Formula & System & Theory & Remark & Result \\
\hline
gas-phase reaction Rh(MeCp)(C4H6) → Rh(C4H6) + MeCp & C4H6: butadiene & PBE0-D3(BJ) & not checked against measurements & BDE at 298 K 419.0 kJ/mol; entropy of reaction, ΔS_rxn (T = 298 K, P = 1 bar) 220 J/(mol K) \\
the reaction Ru(C2H5)F4* → RuF4* + C2H5* on Ru(0001) & - & rev-vdW-DF2 & the saddle has no imaginary mode on a rigid slab; further bonds break past the saddle & d(Ru–C) at the transition state for the bond being cleaved 2.94 Å; net charge on the adsorbate at the saddle point (Bader partitioning) -1.37 e; ZPE correction to E_a,fwd -0.03 eV \\
initially bare Ge(100), with buckled dimers (p(2×2)), after adsorbing 6.3 O per nm² & reaction H2O(g) → O(surface) + H2(g), 1.28 nm² cell & rev-vdW-DF2//r2SCAN+rVV10 & r2SCAN+rVV10 missed its lab check on metals; a rebuilt layer, which a real surface needn't reach & mean ΔE_rxn from zero up to this coverage -0.24 eV \\
amorphous In-Ga oxide (In:Ga = 3:1) & O atom (bonded to 4 In at 2.11 to 2.45 Å), defect-free, quenched sample 2 & HSE06 on r2SCAN geometries & such values missed their lab check; a learned potential made the glass & ¹⁷O quadrupole coupling C_Q (eQV_zz/h) 2.71 MHz \\
GaCl3 adsorbed on the clean α-Al2O3(0001) surface & coverage 0.73 per nm², intact & r2SCAN+rVV10 & - & net Bader charge of the adsorbate -0.29 e; adsorption-induced vacuum level shift 0.29 eV \\
gaseous TiC10H27N3Si in the saturated vapor over solid Ti2(C6H15NSi)2(NMe2)4 (C6H15NSi has SMILES CC[Si]([N-2])(CC)CC) & molecular crystal, space group P21/c, 2 formula units per primitive cell & rev-vdW-DF2 & this method missed its lab check on differences between like compounds; melting and decomposition are ignored; this method overstates metal-organics' vapor pressures, on average over tenfold; this functional's sublimation energies depend on the pseudopotentials & gas-phase mole fraction at the 1 Torr saturation temperature 1.4e-12 \\
SiCl4 adsorbed on the Mo(110) surface & - & detailed balance with unit sticking on r2SCAN+rVV10//rev-vdW-DF2 & the same calculation in rev-vdW-DF2 missed its lab check on binding energies & base-10 logarithm of the desorption rate constant in s⁻¹ at 200 °C 8.2; base-10 logarithm of the desorption rate constant in s⁻¹ at 300 °C 9.5; base-10 logarithm of the desorption rate constant in s⁻¹ at 400 °C 10.3 \\
Si-Si bond breaking in SiH2(OH)-Si(GeH3)3 (cluster model of SiGe, etchant: HF, solvent: water) & 3 further explicit waters, etchant at 1 mol/L, associative path & PBE0-D3(BJ)/SMD//B3LYP-D4 & this method missed its lab check & Gibbs energy change ΔG for forming the prereaction complex from the separated reactants at 25 °C 15.8 kJ/mol; relative Gibbs free energy of TS1 (Si-F bond forming and 2 H transfers, 25 °C, separated reactants set to zero) 57.6 kJ/mol; ΔG of the first intermediate (adduct) vs. separated reactants at 25 °C 49.9 kJ/mol; free energy of the second transition state (Si–Si bond breaking) with respect to the isolated reactants at 25 °C 66.2 kJ/mol; free energy of intermediate 2, with the bond cleaved and a new group on the centre, relative to the isolated reactants at 25 °C 56.2 kJ/mol; G(TS3, 2 H transfers) − ΣG(isolated reactants) at 25 °C 53.5 kJ/mol \\
amorphous InGaZnO4 (cooled at 270 K/ps) & Ga atom (bonded to 4 O at 1.79 to 1.86 Å), defect-free, quenched sample 1 & HSE06 on r2SCAN geometries & such values missed their lab check; a learned potential made the glass & ⁷¹Ga quadrupolar coupling constant C_Q 18.8 MHz \\
HfO2(-111) (monoclinic, clean surface) & O atom (bonded to H and C, and to Hf of the surface) of intact adsorbed HCOOH, coverage 0.76 per nm² & HSE06 ΔSCF on r2SCAN+rVV10 geometries & not checked against measurements; at best metastable, as a reacted form is lower & ΔE_B(O 1s) referenced to gas-phase HCOOH (O bonded to H and C) -2.49 eV \\
TiN-capped bcc W(100), thin cap generated by melt-quench & layer of 44 atoms per nm², mean of 2 samples, 161 Å² surface cell & r2SCAN & not checked against measurements; a learned potential made the layer; the bare face reconstructs in this cell; so thin a layer can crystallize, which makes the result depend on the cell; a lower electronic state was found but not used & fraction of reflected electrons with conserved in-plane wavevector 0.41; fraction of electrons undergoing interband reflection 0.37 \\
gas-phase reaction CH3CH2OH + Si(OH)3(Si(OH)3) → SiH(OH)3 + Si(OH)3(OCH2CH3) & second reactant: a molecular model of an oxygen vacancy, which is an Si-Si bond; surface modeled: silica & PW6B95-D3(BJ)//ωB97X-D3(BJ) & not checked against measurements & ΔH_rxn at 298 K -136.3 kJ/mol \\